With PBEsol+DMFT, we obtain for Ba4ZnCuF12 (C2/m) a largest lasting moment of a d shell in the paramagnet of 0.968 μB and a largest instantaneous moment of a d shell of 0.987 μB.
Calculations on Ba2SrScTi2O9 (P-3m1) with hybrid DFT (HSE06) yield a volume of 13.0 Å³ per atom.
Calculations on A15 V3Au (Pm-3n) (+2% strain along [110], no Poisson relaxation) with PBEsol+DMFT yield a largest lasting moment of a d shell in the paramagnet of 0.585 μB, a largest instantaneous moment of a d shell of 2.016 μB and a mass enhancement of the quasiparticles of 1.559.
Calculations on ZnCdSn4O6 (Pm) (P = 5 GPa) with DFT (r2SCAN) yield a volume of 15.2 Å³ per atom.
Calculations on AuVF6 (R-3) with DFT-PBEsol (remark: without LO-TO splitting) yield a top optical phonon of 594 cm⁻¹.
With DFT (r2SCAN), we obtain for C4H12Br4FeP (F-43m) (P = 1 GPa) a net moment of 0.23 μB per atom.
With v2-sregTM, we obtain for NiAgSn2 (P21/m) a density of states within about 0.2 eV of the Fermi level of 0.368 states/eV per atom.
Calculations on Hf4Fe4Cu2Rh2AlIn3 (Fmm2) (-1% isotropic strain within the (001) plane) with DFT-PBEsol yield a density of states within about 0.4 eV of the Fermi level of 0.626 states/eV per atom, a largest spin moment on one atom of 1.131 μB, an energy relative to the unstrained cell of 2.044 meV/atom and a mean in-plane stress, positive in tension of -1.992 GPa.
With EAM (force field), we obtain for Fe4Pd3 (I4/mmm) a volume of 13.1 Å³ per atom.
Calculations on Lu4SbSe3 (I4/mmm) with DFT-PBEsol yield a density of states within about 0.2 eV of the Fermi level of 0.430 states/eV per atom, a shear modulus (Hill average) of 37.14 GPa, a Young's modulus (Hill average) of 97.26 GPa, an elastic constant C11 of 212.6 GPa, an elastic constant C12 of 19.95 GPa and an elastic constant C13 of 20.04 GPa.
With HSE12, we obtain for ScO2 (C2/m) a calculated smallest direct gap of 5.976 eV.
With vdW-DF2, we obtain for Ru4IrCo (P3m1) (uniaxial strain ∥ [11-20]: -1.6%) a net moment of 0.21 μB per atom.
With rVV10, we obtain for C20H8N2S4 (P21) (P = 1.5 GPa) (remark: doubtful) a mean electron mass of 7.71 electron masses.
Calculations on C40 VSi2 (+2% strain along [0001], no Poisson relaxation) with PET-OMat-S (machine-learned potential) yield an energy relative to the unstrained cell of 6.210 meV/atom and a uniaxial stress, positive in tension of 7.523 GPa.
With r2SCAN+D3(BJ), we obtain for FeNiSe (P-3m1) a reflectance at 589 nm of 47.36 %, a refractive index at 589 nm of 2.968, an extinction coefficient at 589 nm of 2.610, a refractive index at 193 nm of 1.914 and an extinction coefficient at 193 nm of 1.545.
With mBEEF, we obtain for Ti4AlGeC2 (P-6m2) a density of states within about 0.2 eV of the Fermi level of 0.371 states/eV per atom.
With hybrid DFT (HSE06), we obtain for Pb2Sn2HgS5 (Cm) (+1.5% isotropic strain within the (001) plane) a calculated smallest direct gap of 1.102 eV, an energy relative to the unstrained cell of 1.855 meV/atom and a mean in-plane stress, positive in tension of 0.768 GPa.
With mBEEF, we obtain for W3Pb (Pm-3n) a reflectance at 589 nm of 56.15 %, a refractive index at 589 nm of 4.544, an extinction coefficient at 589 nm of 3.274, a refractive index at 193 nm of 1.809 and an extinction coefficient at 193 nm of 2.545.
Calculations on Ba2AgTl4Al3 (P-4m2) with DFT (LDA) yield an energy of formation of -0.26 eV per atom.
Calculations on Hf4ZrTiN4O6 (Cm) (at 4 GPa) with DFT-PBEsol yield an onset of strong absorption (10 per μm) of 2.632 eV, a reflectance at 589 nm of 22.32 %, a refractive index at 589 nm of 2.791, an extinction coefficient at 589 nm of 0.000, a refractive index at 193 nm of 2.362 and an extinction coefficient at 193 nm of 1.399.
Calculations on SrTi3O7 (P21/m) (uniaxial strain ∥ [100]: -1%) with GLLB-SC yield a calculated band gap of 4.33 eV.
With MACE-MPA-0 (machine-learned potential), we obtain for Mn2N (P-31m) a bulk modulus of 101 GPa.
Calculations on NiTa2O6 (Cmmm) with PBE0 (remark: not the ground state) yield a net moment of 0.22 μB per atom.
Calculations on V3Zn2 (I4/mmm) (uniaxial strain ∥ [110]: +0.5%) with N12 yield a volume of 13.2 Å³ per atom.
With hybrid DFT (HSE06), we obtain for YGa3 (I4/mmm) a calculated band gap of 0.00 eV.
Calculations on Ta2Nb9 (C2/m) (+4.5% uniaxial strain along [001]) with DFT (r2SCAN) yield a density of states within about 0.4 eV of the Fermi level of 1.330 states/eV per atom, an energy relative to the unstrained cell of 8.206 meV/atom and a uniaxial stress, positive in tension of 2.553 GPa.
With HSE12s, we obtain for PdCu15 (P-6m2) a calculated band gap of 0.00 eV.
With rMS-RPBEl, we obtain for Nb2Pd3Ag (P4mm) an energy of formation of -0.25 eV per atom.
Calculations on Ba3SrTa2O9 (P-3m1) with hybrid DFT (HSE06) yield an energy of formation of -3.12 eV per atom.
Calculations on Sc4P3S (Cmmm) (-0.8% isotropic strain within the (100) plane) with DFT (LDA) yield a volume of 17.2 Å³ per atom.
With BLYP+D3(BJ), we obtain for Zn3SSeTe (Imm2) an energy of formation of -0.61 eV per atom.
With hybrid DFT (HSE06), we obtain for GaAlSe2 (I4/mcm) a calculated smallest direct gap of 0.704 eV.